Calculated properties

[HSE06] BaCa2P2 (space group I4/mmm): calculated Eg (direct) = 1.11 eV
[r2SCAN+U fit to orders] MnTcO3 (space group R32), transition: Néel: mean-field T_N from exchange constants fitted to magnetic orderings = 678 K